Simulation summary

HSE06 hybrid DFT gives P substituting for Se (next to 4 Cd) in Cd7HgS6Se2 (space group P3m1) (1 in 6) (remark: doubtful: the run may have ended in a false, metastable or unconverged electronic or spin state) a calculated largest eigenvalue gap in the neighborhood of the Fermi level of 1.088 eV, a calculated ε(lowest unoccupied) − ε(highest occupied) of 0.000 eV, a net spin magnetic moment per cell of 0.000 μB and a largest atomic spin magnetic moment of 0.034 μB.
DFT-LDA predicts that BeCdHgS3 (11-20) (space group P3m1) (film thickness 5.8 Å) has an EA of 4.5 eV.
r2SCAN meta-GGA predicts that Al substituting for Sn in SnSi2As4 (space group P-42m) (1 in 4) has a ΔE_sub of -0.4 eV.
rVV10 gives a two-dimensional crystal of Pt2Se5TeZr (space group Cm) (1-layer) a conduction-band effective mass of 0.46 m_0.
TM predicts that GaLa2Rh3Si4 (space group P-4m2) has a near-Fermi-level density of states (DOS, window half-width ≈ 0.4 eV) of 0.571 states/eV per atom.
N12 gives Pb_Nb in Mn4NbZr (space group F-43m) (1-in-4 replacement) a near-Fermi-level density of states (DOS, window half-width ≈ 0.4 eV) of 1.350 states/eV per atom, an electron spin polarization in an energy window around EF of 19.17 % and a largest atomic spin magnetic moment of 0.914 μB.
HSE06 hybrid DFT gives MgAl2Se4 (space group I-42m) a calculated largest eigenvalue gap in the neighborhood of the Fermi level of 3.062 eV and a calculated ε(lowest unoccupied) − ε(highest occupied) of 3.062 eV.
r2SCAN meta-GGA predicts that InPSZn (11-20) (space group R3m) (film thickness 4.0 Å) has a calculated lowest direct bandgap of 2.596 eV.
r2SCAN meta-GGA predicts that AlAs2Ga3N2 (space group Pm) has a near-Fermi-level density of states (DOS, window half-width ≈ 0.4 eV) of 0.102 states/eV per atom.
r2SCAN meta-GGA gives AlGaTe3 (010) (space group Cc) (film thickness 6.3 Å) an EA of 4.4 eV.
PBEsol+D3 predicts that AgI6NaTe (space group R3) has a shear modulus (VRH average) of 9.69 GPa, a Hill-averaged Young's modulus of 25.12 GPa, an ω_max(Γ) of the simulation cell of 176.3 1/cm, a mixing energy relative to Ag2TeI6 and Na2TeI6 in the R-3 structure of 3.999 meV atom⁻¹ and a polycrystalline Poisson's ratio ν (Hill average) of 0.296.
vdW-DF-cx predicts that AgCdNaSe2 (11-20) (space group P3m1) (film thickness 6.5 Å) has a calculated lowest direct bandgap of 1.670 eV.
AM05 predicts that Ta4Nb4Pb (space group Imm2) (remark: doubtful: the cells may differ in a second way, such as a distortion that only some of them made, so their differences needn't come from the stated change) has a near-Fermi-level density of states (DOS, window half-width ≈ 0.4 eV) of 0.952 states/eV per atom.
optB86b-vdW predicts that GeMg2PtSr (100) (space group I4mm) (film thickness 8.8 Å) has a calculated E_gap of 0.0 eV.
HSE06 hybrid DFT gives Al2Pd (110) (space group Fm-3m) (film thickness 6.2 Å) a calculated E_gap of 0.0 eV.
PBEsol+D3 predicts that In2O5Zn2 (11-20) (space group R3m) (film thickness 3.4 Å) has a γ_surf of 1.1 J m⁻².